With optB88-vdW, we obtain for InAlB2N4 (Pm) (ε_biax = +3% in the (010) plane, all other strains zero) a calculated smallest direct gap of 0.365 eV.